Computed values

r2SCAN predicts that an O atom (bonded to 2 In and 2 Zn; 3.66 Å from the defect) at interstitial H (charge +1; as a hydroxyl; nearest metals Zn at 2.4 Å, Zn at 2.5 Å, Zn at 2.6 Å, In at 2.7 Å and Zn at 2.9 Å) in a-InGaZnO<sub>4</sub> (remark: not checked against measurements; a learned potential made the glass; includes a lasting rearrangement of the glass; without the cell's charged background, about 0.2 eV higher per unit of positive charge; with the core hole its sign may differ) has an O 1s BE shift (initial state only) vs. mean O BE of the defect-free film of 0.15 eV and an O 1s binding energy shift without final-state effects, relative to the same atom in the absence of the defect of -0.07 eV.